DFT results

compound, symmetry, system, method, remark, result
AgF2H(11-20) surface, R-3m, 3.7 Å film, r2SCAN meta-GGA, -, geometric slab thickness excluding atomic radii 1.930 Å; min. internuclear distance 1.139 Å
Mg2RuH6(111) surface, Fm-3m, 3.8 Å film, HSE06 hybrid DFT, -, geometric slab thickness excluding atomic radii 2.134 Å; min. internuclear distance 1.682 Å
URh2Ge2(100) surface, P4/nmm, 6.2 Å film, DFT (PBEsol), not the ground state; doubtful: the cell's symmetry or starting geometry may have kept it from a lower structure, geometric slab thickness excluding atomic radii 4.661 Å; min. internuclear distance 2.365 Å
IrAu2Zn5(100) surface, I4/mmm, 6.0 Å film, r2SCAN meta-GGA, "doubtful: the cells may differ in a second way, such as a distortion that only some of them made, so their differences needn't come from the stated change", geometric slab thickness excluding atomic radii 4.638 Å
LaHS2(010) surface, P21/m, 13.2 Å film, DFT (PBEsol), -, geometric slab thickness excluding atomic radii 11.82 Å; min. internuclear distance 1.359 Å
CaCdPH(11-20) surface, P63mc, 10.5 Å film, HSE06 hybrid DFT, -, geometric slab thickness excluding atomic radii 8.752 Å; min. internuclear distance 1.825 Å
Na5HCl4(11-20) surface, R-3m, 5.8 Å film, HSE06 hybrid DFT, -, geometric slab thickness excluding atomic radii 4.021 Å; min. internuclear distance 2.395 Å
CaH2PbO2Br2(010) surface, Cm, 7.8 Å film, r2SCAN meta-GGA, -, geometric slab thickness excluding atomic radii 8.772 Å; min. internuclear distance 0.958 Å
Cs3H2F(100) surface, I4/mmm, 4.3 Å film, HSE06 hybrid DFT, -, geometric slab thickness excluding atomic radii 2.619 Å; min. internuclear distance 2.785 Å
SrAlSiH(11-20) surface, P3m1, 4.2 Å film, HSE06 hybrid DFT, -, geometric slab thickness excluding atomic radii 4.467 Å; min. internuclear distance 1.672 Å
Ba2OsH6, Fm-3m, "(111) surface, 13.8 Å film", HSE06 hybrid DFT, -, geometric slab thickness excluding atomic radii 11.49 Å; min. internuclear distance 1.736 Å
La4InGa3(11-20) surface, R-3m, 8.0 Å film, r2SCAN meta-GGA, doubtful: the cell's symmetry or starting geometry may have kept it from a lower structure, geometric slab thickness excluding atomic radii 6.021 Å
KHO(010) surface, P21/c, 3.9 Å film, r2SCAN meta-GGA, -, geometric slab thickness excluding atomic radii 5.543 Å; min. internuclear distance 0.961 Å
RbMgAgTe2, I-4m2, "(100) surface, 9.0 Å film", HSE06 hybrid DFT, "doubtful: the cells may differ in a second way, such as a distortion that only some of them made, so their differences needn't come from the stated change", geometric slab thickness excluding atomic radii 10.28 Å
Ba2Pt2Al(10-10) surface, R-3m, 5.0 Å film, DFT (PBEsol), "doubtful: the cells may differ in a second way, such as a distortion that only some of them made, so their differences needn't come from the stated change", geometric slab thickness excluding atomic radii 4.770 Å
CsHS2O7(010) surface, P-1, 7.6 Å film, HSE06 hybrid DFT, -, geometric slab thickness excluding atomic radii 7.017 Å; min. internuclear distance 1.013 Å
CsHO, Pnma, "(100) surface, 8.8 Å film", HSE06 hybrid DFT, -, geometric slab thickness excluding atomic radii 8.307 Å; min. internuclear distance 0.960 Å
Ag2H2F5, Immm, "(100) surface, 3.5 Å film", r2SCAN meta-GGA, -, geometric slab thickness excluding atomic radii 4.698 Å; min. internuclear distance 0.955 Å
CsK4H5(100) surface, C2/m, 11.7 Å film, HSE06 hybrid DFT, -, geometric slab thickness excluding atomic radii 10.50 Å; min. internuclear distance 2.567 Å
AgCu2Al(110) surface, P4mm, 4.3 Å film, r2SCAN meta-GGA, "doubtful: the cells may differ in a second way, such as a distortion that only some of them made, so their differences needn't come from the stated change", geometric slab thickness excluding atomic radii 2.341 Å
Rb2CdSbH, P21/m, "(010) surface, 9.4 Å film", r2SCAN meta-GGA, -, geometric slab thickness excluding atomic radii 7.863 Å; min. internuclear distance 1.875 Å
CeCoGeH(101) surface, P4/nmm, 10.4 Å film, r2SCAN meta-GGA, -, geometric slab thickness excluding atomic radii 9.855 Å; min. internuclear distance 2.266 Å
PtNi2Si3(11-20) surface, R3m, 7.4 Å film, r2SCAN meta-GGA, "doubtful: the cells may differ in a second way, such as a distortion that only some of them made, so their differences needn't come from the stated change", geometric slab thickness excluding atomic radii 6.549 Å
LiNd2O3H(010) surface, Immm, 3.6 Å film, DFT (PBEsol), -, geometric slab thickness excluding atomic radii 2.668 Å; min. internuclear distance 1.725 Å